Computed values

Sr3WN3 (space group P63/m) was studied in DFT-r2SCAN, where its volume equals 20.8 A^3/atom.

AgCuCdSiSe4 (space group I-4) was studied in DFT-r2SCAN, where its volume equals 24.0 A^3/atom.

AgSnTe2 (space group P4/mmm) was studied in DFT-r2SCAN, where its volume equals 28.1 A^3/atom.

Within DFT-r2SCAN, Sm3MnAlS7 (space group P63) is found to have a volume of 21.6 A^3/atom.